Calculated properties

GaN (wurtzite), La content 33.3% of cation sites, (0001) film, +1% epitaxial strain, one Ga32La16N48 SQS supercell; DFT (LDA) (remark: not checked against measurements); static permittivity perpendicular to c (at fixed strain) 18.12; static permittivity along c (at fixed strain) 21.03
gas-phase dissociative electron attachment e⁻ + AlEtCl → AlCl⁻ + C2H5; ωB97M-V//ωB97X-D3(BJ) (remark: not checked against measurements); thermochemical threshold energy at 0 K 1.08 eV
Si_W in free-standing monolayer 2H-WSe2; dielectric-dependent range-separated hybrid r2SCAN (remark: such values missed their lab check); transition level above valence band (+1/0) 0.34 eV; transition level below conduction band (+1/0) 2.24 eV; transition level relative to the vacuum level (+1/0) -5.43 eV; transition level above valence band (0/-1) 1.41 eV; transition level below conduction band (0/-1) 1.17 eV; transition level relative to the vacuum level (0/-1) -4.36 eV
Sr4Ti3O10 in the Ruddlesden-Popper structure, (001) film at 0% biaxial strain, space group Cmce, the ideal Ruddlesden-Popper cell's axes a ≤ b; DFT (LDA) (remark: the same calculation in PBEsol on the r2SCAN+rVV10 structure missed its lab check); optical permittivity along a 5.76; optical permittivity along b 5.76; optical permittivity along c 5.53